First-principles data

formula; space group; case; method; EA [eV]
LiNbF₆ (2-1-16) surface; R-3; outermost layer a half-occupied layer of F, subsurface F, 2 F, LiNb, a half-occupied layer of F and F, from the bulk band edges; DFT-HSE06; 4.4
LaBi2O4I; P4/mmm; (102) surface, ending in O over O and LaBi2I, from the bulk band edges; DFT-r2SCAN; 4.1
ScRhO3; P21/c; (10-1) surface, ending in half a plane of O over Sc, from the bulk band edges; DFT-r2SCAN; 3.3
CaPbO3; Pnma; (001) surface, ending in 2 O over O, from the bulk band edges; DFT-r2SCAN; 5.0
hexagonal BaAl₂O₄ (0001) surface; P6₃; outermost layer 3 Al, subsurface AlO₃, from the bulk band edges; DFT-r2SCAN; 1.8
ZrCl₄ (110) surface; P2/c; outermost layer Cl, subsurface Cl, from the bulk band edges; DFT-HSE06; 4.1
Ba₃CdTa₂O₉ (10-10) surface; P-3m1; outermost layer a half-occupied layer of BaCdO, subsurface 2 O, from the bulk band edges; DFT-r2SCAN; 1.0
KSrPS₄ (100) surface; Pnma; outermost layer K, subsurface S, from the bulk band edges; r2SCAN+rVV10; 1.7